Computed values

Pd atom occupying an Ru site in amorphous Ru₈₀P₂₀, mean of the per-site values by r2SCAN (remark: this method missed its lab check; a learned potential made the glass; sites were chosen for an easy hop of the host's atom) => E_a(vacancy hop) − E_a(Ru self-hop), from barrier difference minus vacancy binding -0.45 eV
Ge on Ru's site in amorphous Ru50Zr50, mean over sites by RPBE on r2SCAN geometries (remark: the same calculation in r2SCAN missed its lab check; a learned potential made the glass; sites were chosen for an easy hop of the host's atom) => E_a(vacancy hop) − E_a(Ru self-hop), from barrier difference minus vacancy binding 0.04 eV